Simulation summary

* Pb3(BO3)2 (C2/m): r2SCAN electron DOS mass 1.63 mₑ, valence-band DOS effective mass 3.30 mₑ, ⟨mh*⟩ (r²SCAN) 1.21 mₑ, smallest splitting between the lowest and next conduction bands near the conduction band minimum 0.41 eV, minimum directional electron effective mass 0.44 mₑ, heaviest principal electron mass 1.17 mₑ
* copper cadmium aluminum sulfide CuCdAlS3 (C222_1): r²SCAN, without spin-orbit coupling, at 300 K electron DOS mass 0.22 mₑ, valence-band DOS effective mass 5.57 mₑ
* CsCuSe (Pmma): r²SCAN, without spin-orbit coupling, at 300 K electron DOS mass 0.43 mₑ, valence-band DOS effective mass 3.04 mₑ
* GeSiS4 (I-4): r2SCAN electron DOS mass 1.11 mₑ, valence-band DOS effective mass 3.72 mₑ, smallest splitting between the lowest and next conduction bands near the conduction band minimum 1.08 eV, minimum directional electron effective mass 0.61 mₑ, heaviest principal electron mass 1.57 mₑ, energy of the lowest opposite-spin conduction state above the conduction band minimum 0.00 eV